{"compound": "Li₂MgGa", "space_group": "F4̄3m", "method": "DFT (PBE)", "density [g cm⁻³]": 2.57, "decomposition energy ΔE_d (compound minus competing phases) [meV per atom]": -13, "crystal binding energy relative to isolated atoms [eV atom⁻¹]": 2.08, "DOS at E_F [per eV per atom]": 0.29}
{"compound": "GaF₃", "space_group": "I4/mcm", "method": "r2SCAN+U", "density [g cm⁻³]": 4.13, "expt.": "GaF3 (trigonal, R-3c): density 4.47 g/cm³ (heated in F2 at 630 C)"}
{"compound": "Ba₂NiRuO₆", "space_group": "Fm3̄m", "method": "r2SCAN meta-GGA", "density [g cm⁻³]": 6.88, "decomposition energy ΔE_d (compound minus competing phases) [meV per atom]": 61, "crystal binding energy relative to isolated atoms [eV atom⁻¹]": 5.20, "DOS at E_F [per eV per atom]": 0.69}
{"compound": "CeGdPt", "space_group": "Pnma", "method": "r2SCAN meta-GGA", "density [g cm⁻³]": 10.30, "decomposition energy ΔE_d (compound minus competing phases) [meV per atom]": 14, "crystal binding energy relative to isolated atoms [eV atom⁻¹]": 5.41, "DOS at E_F [per eV per atom]": 0.94}
{"compound": "stannite-type CuZn₂GaS₄", "method": "r2SCAN+rVV10", "density [g cm⁻³]": 4.32, "decomposition energy ΔE_d (compound minus competing phases) [meV per atom]": 3, "crystal binding energy relative to isolated atoms [eV atom⁻¹]": 3.69}
{"compound": "IrTeI", "space_group": "C2/m", "method": "r2SCAN+D4", "density [g cm⁻³]": 8.73, "decomposition energy ΔE_d (compound minus competing phases) [meV per atom]": 39}
{"compound": "CsNiGaF₆", "space_group": "Imma", "method": "r2SCAN+U", "density [g cm⁻³]": 4.61, "decomposition energy ΔE_d (compound minus competing phases) [meV per atom]": -28}
{"compound": "Mn5Si3-type Y₅Si₃", "method": "r2SCAN meta-GGA", "density [g cm⁻³]": 4.43, "decomposition energy ΔE_d (compound minus competing phases) [meV per atom]": -54, "crystal binding energy relative to isolated atoms [eV atom⁻¹]": 5.11, "DOS at E_F [per eV per atom]": 0.51, "expt.": "density 4.5 g/cm³ (D8_8)"}
{"compound": "CaZrTeO₆", "space_group": "P312", "method": "r2SCAN meta-GGA", "density [g cm⁻³]": 4.78, "decomposition energy ΔE_d (compound minus competing phases) [meV per atom]": 43, "crystal binding energy relative to isolated atoms [eV atom⁻¹]": 5.52}
{"compound": "Cs₄NaGdTe₄", "space_group": "I4̄", "method": "DFT (PBE)", "density [g cm⁻³]": 3.66, "decomposition energy ΔE_d (compound minus competing phases) [meV per atom]": 69, "crystal binding energy relative to isolated atoms [eV atom⁻¹]": 2.85}
{"compound": "NiTa₂S₆", "space_group": "C2/m", "method": "r2SCAN meta-GGA", "density [g cm⁻³]": 5.63, "decomposition energy ΔE_d (compound minus competing phases) [meV per atom]": -7, "crystal binding energy relative to isolated atoms [eV atom⁻¹]": 5.23}
{"compound": "Mg₂RhAg", "space_group": "Fm3̄m", "method": "DFT (PBE)", "density [g cm⁻³]": 6.50, "decomposition energy ΔE_d (compound minus competing phases) [meV per atom]": -21, "crystal binding energy relative to isolated atoms [eV atom⁻¹]": 3.18, "DOS at E_F [per eV per atom]": 0.40}
{"compound": "cotunnite (PbCl₂)", "space_group": "Pnma", "method": "r2SCAN meta-GGA", "density [g cm⁻³]": 5.76, "decomposition energy ΔE_d (compound minus competing phases) [meV per atom]": -733, "crystal binding energy relative to isolated atoms [eV atom⁻¹]": 3.20, "expt.": "density 5.81 g/cm³, cohesive energy 797.8 kJ/mol (standard enthalpy of atomisation at 298 K)"}
{"compound": "MnVF₄", "space_group": "Cmmm", "method": "r2SCAN meta-GGA", "density [g cm⁻³]": 3.97, "decomposition energy ΔE_d (compound minus competing phases) [meV per atom]": 3, "crystal binding energy relative to isolated atoms [eV atom⁻¹]": 4.87}
{"compound": "TiCoSi", "space_group": "Pnma", "method": "r2SCAN meta-GGA", "density [g cm⁻³]": 5.80, "decomposition energy ΔE_d (compound minus competing phases) [meV per atom]": -39, "crystal binding energy relative to isolated atoms [eV atom⁻¹]": 5.46, "DOS at E_F [per eV per atom]": 0.45}
{"compound": "Li6SrON2", "space_group": "P-6m2", "method": "r2SCAN meta-GGA", "density [g cm⁻³]": 2.80, "crystal binding energy relative to isolated atoms [eV atom⁻¹]": 3.28}